Calculated properties

Crystal & Space group & System & Functional & Remark & ¹³C hyperfine A-tensor eigenvalue closest to zero [MHz] & Principal ¹³C hyperfine coupling constant of intermediate magnitude [MHz] & Largest-magnitude principal value of the ¹³C hyperfine tensor [MHz] & Core-polarization correction to the ¹³C Fermi-contact hyperfine coupling [MHz] \\
\hline
diamond (C) & - & substitutional cadmium (Cd$_{\mathrm{C}}$), charge +1, spin 3/2, about Td symmetry, nucleus: C with 4 C at 1.49 to 1.56 Å, 1.49 Å from the atom with the most spin, mean of 12 alike & hybrid DFT (HSE06) & - & -4.14 & -6.04 & -6.95 & -0.03 \\
4H-SiC & P63mc & interstitial Rh, 4H polytype, charge +1, spin 1, about C3v symmetry, nucleus: C with 4 Si at 1.88 to 1.90 Å, 5.0 Å from the atom with the most spin, mean of 6 alike & hybrid DFT (HSE06) & the ground state is unsure & 2.85 & 2.96 & 3.70 & -0.11 \\